{"compound": "Cu", "space_group": "Fm-3m", "system": "randomly placed Ru atoms on Cu sites, 12.0 per 100 lattice sites", "method": "PBEsol", "shortest Ru–Ru distance [Å]": 2.39, "d_min(Ru–Cu) [Å]": 2.50, "shortest Cu–Cu distance [Å]": 2.46}